First-principles data

| Formula | System | Method | Remark | ⁶⁷Zn isotropic hf coupling [MHz] | Principal ⁶⁷Zn hyperfine coupling constant of smallest magnitude [MHz] | Intermediate-magnitude principal value of the ⁶⁷Zn hyperfine tensor [MHz] | Principal value of A(⁶⁷Zn) with the largest magnitude [MHz] |
|---|---|---|---|---|---|---|---|
| a-InGaZnO$_{4}$ obtained at a quenching rate of 3 K ps⁻¹ | Zn atom (neighbours O at 1.87, 1.87 and 2.08 Å; nearest metal Zn at 2.92 Å; 2.12 Å from the defect) at an O vacancy (charge +1; the missing O was bonded to 1 Ga and 2 Zn; nearest metals Ga at 1.8 Å, Zn at 2.1 Å, Zn at 2.1 Å, Zn at 3.2 Å and Zn at 3.5 Å) | HSE06 on r2SCAN geometries | not checked against measurements; a learned potential made the glass; the isotropic part lacks core polarization; this form is never the stable one in HSE06 | -2.5 | -1.9 | 2.4 | -7.9 |
| amorphous In-Ga-Zn oxide (In:Ga:Zn = 1:3:6) | Zn atom (neighbours O at 1.92, 1.97 and 1.98 Å; nearest metal Zn at 2.99 Å; 1.75 Å from the defect) at an O vacancy (charge +1; the missing O was bonded to 1 Ga and 2 Zn; nearest metals Zn at 1.8 Å, Ga at 1.8 Å, Ga at 2.8 Å, Zn at 2.9 Å and Zn at 3.4 Å) | LAK on r2SCAN geometries | not checked against measurements; a learned potential made the glass; it may ionize in a larger cell; the isotropic part lacks core polarization; this form is never the stable one in HSE06 | 248 | 238 | 239 | 266 |
| amorphous Ga-Zn-O with Ga:Zn = 1:1 | Zn atom (neighbours O at 1.88, 1.94 and 1.95 Å; nearest metal Zn at 2.82 Å; 2.14 Å from the defect) at an O vacancy (charge +1; the missing O was bonded to 4 Zn; nearest metals Zn at 1.9 Å, Zn at 1.9 Å, Zn at 2.1 Å, Zn at 2.8 Å and Ga at 3.3 Å) | r²SCAN | not checked against measurements; a learned potential made the glass; the isotropic part lacks core polarization; this form is never the stable one in HSE06 | 18.2 | 14.6 | 17.8 | 22.3 |
| non-crystalline In–Ga–Zn oxide with [In]:[Ga]:[Zn] = 3:1:2 | Zn atom (neighbours O at 1.95, 1.97, 2.06 and 2.10 Å; nearest metal In at 2.94 Å; 4.24 Å from the defect) at interstitial H (charge 0; as H on metal; nearest metals Zn at 1.8 Å, In at 2.3 Å, In at 2.8 Å, Zn at 3.0 Å and Ga at 3.1 Å) | LAK on r2SCAN geometries | a learned potential made the glass; the structure isn't a minimum in HSE06; the isotropic part lacks core polarization; this form is never the stable one in HSE06 | 8.1 | 7.0 | 7.4 | 9.8 |
| amorphous Ga-Zn oxide (Ga:Zn = 1:2) | Zn atom (neighbours O at 1.94, 1.98, 2.06 and 2.17 Å; nearest metal Zn at 2.72 Å; 5.45 Å from the defect) at an O vacancy holding one H (charge 0; as H on metal; the missing O was bonded to 1 Ga and 3 Zn; nearest metals Zn at 1.7 Å, Zn at 1.9 Å, Zn at 2.3 Å, Ga at 2.7 Å and Zn at 3.3 Å) | LAK on r2SCAN geometries | not checked against measurements; a learned potential made the glass; the isotropic part lacks core polarization; this form is never the stable one in HSE06 | 18.8 | 17.8 | 18.0 | 20.6 |
| non-crystalline In–Ga–Zn oxide with [In]:[Ga]:[Zn] = 1:4:1 | Zn atom (neighbours O at 1.91, 1.95, 1.95 and 1.99 Å; nearest metal Zn at 2.86 Å; 6.14 Å from the defect) at an O vacancy holding one H (charge 0; as H on metal; the missing O was bonded to 2 Ga; nearest metals Ga at 1.8 Å, Ga at 2.5 Å, Zn at 2.7 Å, Ga at 2.8 Å and Zn at 3.0 Å) | r²SCAN | not checked against measurements; a learned potential made the glass; the isotropic part lacks core polarization; this form is never the stable one in HSE06 | 10.9 | 10.2 | 10.4 | 12.2 |
| non-crystalline In–Ga–Zn oxide with [In]:[Ga]:[Zn] = 1:3:2 | Zn atom (neighbours O at 1.94, 1.97, 2.09 and 2.49 Å; nearest metal In at 2.92 Å; 2.02 Å from the defect) at an O vacancy (charge +1; the missing O was bonded to 1 In, 1 Ga and 1 Zn; nearest metals Ga at 1.7 Å, Zn at 2.0 Å, In at 2.5 Å, Ga at 3.1 Å and In at 3.5 Å) | LAK on r2SCAN geometries | not checked against measurements; a learned potential made the glass; the isotropic part lacks core polarization; this form is never the stable one in HSE06 | 80.0 | 71.0 | 74.0 | 96.0 |
| amorphous In-Ga-Zn oxide (In:Ga:Zn = 2:3:1) | Zn atom (neighbours O at 1.94, 1.94 and 1.96 Å; nearest metal Zn at 2.57 Å; 1.88 Å from the defect) at an O vacancy (charge +1; the missing O was bonded to 1 In, 1 Ga and 2 Zn; nearest metals Zn at 1.9 Å, Zn at 1.9 Å, Ga at 2.0 Å, In at 2.4 Å and In at 3.3 Å) | HSE06 on r2SCAN geometries | not checked against measurements; a learned potential made the glass; the structure isn't a minimum in HSE06; the isotropic part lacks core polarization; this form is never the stable one in HSE06 | 240 | 227 | 231 | 261 |